Calculated properties

| formula | space group | case | method | result |
|---|---|---|---|---|
| LiInP | P-3m1 | - | r2SCAN meta-GGA | orientationally averaged effective hole mass (harmonic average) 0.224 m₀ |
| Sc2In2AlN5 | #160 | under 4 GPa pressure | r2SCAN meta-GGA | cell length a 3.161 Å; c 38.35 Å; crystallographic density Dx 6.253 g/cc; ⟨dNN⟩ 2.202 Å; shortest In–neighbor distance in the first coordination shell 2.279 Å; maximum distance from In to its first-shell neighbors 2.309 Å |
| Cs2Al2P2S | #12 | (001)-plane biaxial strain: +2%, cell clamped out of plane | PET-OMat-S (machine-learned potential) | energy relative to the unstrained structure 5.344 meV per atom; mean biaxial stress (tension positive) 1.452 GPa |
| roquesite (copper indium sulfide) | - | +2% biaxial strain parallel to (001) | DFT (PBEsol) | lowest q = 0 optical phonon frequency ν_opt (minus sign if imaginary) 72.41 cm⁻¹ |
| Hf4O | Pm-3m | - | rev-vdW-DF2 | lowest q = 0 optical phonon frequency ν_opt (minus sign if imaginary) 114.6 cm⁻¹ |
| Ga2Al3As5 | Cm | at 2 GPa | HISS+SOC | calculated minimum direct band gap 2.763 eV |
| Cd4HgSeTe4 | #119 | - | Stillinger-Weber (force field) | incompressibility 45 GPa |
| fcc platinum | - | uniaxial ε_[111] = +3%, ε⊥ = 0 | SCAN+rVV10 | resistivity–mean free path product in the basal plane 3.444 10⁻¹⁶ Ω m²; ρλ along the c-axis 3.986 10⁻¹⁶ Ω m²; energy relative to the unstrained structure 12.77 meV per atom; uniaxial stress (+ tensile, − compressive) 9.271 GPa |